Computed values

At the RPBE//r2SCAN+rVV10 level, the reaction Ga* + 3 F* + 3 CH3SH(g) → Ga vacancy + Ga(SCH3)3(g) + 3 HF(g) at a top Ga atom (originally bonded to 3 F and 2 O) on fluorinated β-Ga2O3 (010) surface with an F coverage of 11.6 nm⁻² (1.37 nm² cell) (remark: r2SCAN+rVV10 missed its lab check on which materials etch; the surface is metastable, as it has a lower form) shows a net reaction energy per atom removed of 1.91 eV. According to HSE06-D3(BJ)//r2SCAN+rVV10, the etch reaction 1/2 In2O3(s) + 3 H(Me2amd)(g) → In(Me2amd)3(g) + 1.5 H2O(g) (Me2amd = N,N'-dimethylacetamidinate) of In2O3 (bulk) (Ia-3) (remark: only r2SCAN+rVV10 has a lab check's verdict) has a net reaction energy per atom removed of 1.09 eV. According to rev-vdW-DF2//r2SCAN+rVV10, the reaction Hf* + 4 F* + 4 Hacac(g) → Hf vacancy + Hf(acac)4(g) + 4 HF(g) at a top Hf atom (originally bonded to already come out onto the surface, 6.3 Å from its site, and has 6 F) on F-terminated m-HfO2(-111) (18.3 F nm⁻²) (in a rebuilt form of the surface, 1.31 nm² cell) (remark: r2SCAN+rVV10 missed its lab check on which materials etch; the surface has many rebuilt forms, and lower ones may exist; the surface is metastable, as it has a lower form) has a net reaction energy per atom removed of 2.60 eV. At the HSE06-D3(BJ)//r2SCAN+rVV10 level, the reaction Zr* + 4 F* + 2 Hacac(g) → ZrF2(acac)2(g) + 2 HF(g) at the added Zr atom (originally bonded to 6 F) on β-ZrF4(100) with one added ZrF4 unit (1.54 nm² cell) (remark: r2SCAN+rVV10 missed its lab check on which materials etch) shows a net reaction energy per atom removed of 1.21 eV. According to rev-vdW-DF2//r2SCAN+rVV10, the reaction Al* + 3 F* + C2H6(g) → AlF2(C2H5)(g) + HF(g) at the added Al atom (originally bonded to 5 F) on α-AlF3(01-12) with one added AlF3 unit (1.92 nm² cell) (remark: r2SCAN+rVV10 missed its lab check on which materials etch) has a net reaction energy per atom removed of 4.61 eV. At the r2SCAN+rVV10 level, the reaction La* + 3 F* + 2 Al(CH3)3(g) → La vacancy + LaF(CH3)2(g) + 2 AlF(CH3)2(g) at a top La atom (originally bonded to 9 F) on (0001) LaF3 surface (1.33 nm² cell) (remark: this method missed its lab check on which materials etch) shows a net reaction energy per atom removed of 7.70 eV. At the rev-vdW-DF2//r2SCAN+rVV10 level, the etch reaction MgO(s) + 2 Htfac(g) → Mg(tfac)2(g) + H2O(g) (tfac = trifluoroacetylacetonate) of bulk MgO (Fm-3m) (remark: only r2SCAN+rVV10 has a lab check's verdict) shows a net reaction energy per atom removed of 0.13 eV. At the RPBE//r2SCAN+rVV10 level, the reaction Y* + 3 F* + Sn(acac)2(g) → Y vacancy + YF2(acac)(g) + SnF(acac)(g) at a top Y atom (originally bonded to 8 F) on (010) YF3 surface (1.66 nm² cell) (remark: r2SCAN+rVV10 missed its lab check on which materials etch) shows a net reaction energy per atom removed of 2.33 eV. According to RPBE//r2SCAN+rVV10, the reaction Ga* + 3 F* + SiI4(g) → Ga vacancy + GaF2I(g) + SiFI3(g) at a top Ga atom (originally bonded to 5 F) on five-coordinate site of GaF3(01-12) (2.01 nm² cell) (remark: r2SCAN+rVV10 missed its lab check on which materials etch) has a net reaction energy per atom removed of 1.16 eV. At the RPBE//r2SCAN+rVV10 level, the reaction Sn* + 4 F* + 2 Ga(NMe2)3(g) → Sn vacancy + SnF2(NMe2)2(g) + 2 GaF(NMe2)2(g) at a top Sn atom (originally bonded to 6 F) on (001) SnF4 surface (1.65 nm² cell) (remark: r2SCAN+rVV10 missed its lab check on which materials etch) shows a net reaction energy per atom removed of 0.67 eV. At the HSE06-D3(BJ)//r2SCAN+rVV10 level, the reaction Zn* + 2 F* + 2 CH4(g) → Zn vacancy + Zn(CH3)2(g) + 2 HF(g) at a top Zn atom (originally bonded to 4 F and 1 O) on fluorinated (10-10)-oriented wurtzite ZnO, fluorine areal density 11.9×10¹⁴ cm⁻² (1.34 nm² cell) (remark: r2SCAN+rVV10 missed its lab check on which materials etch; the surface is metastable, as it has a lower form) shows a net reaction energy per atom removed of 4.21 eV. At the RPBE//r2SCAN+rVV10 level, the etch reaction HfF4(s) + THF(g) → HfF4(THF)(g) of HfF4 (bulk) (C2/c) (remark: only r2SCAN+rVV10 has a lab check's verdict) shows a net reaction energy per atom removed of -0.03 eV.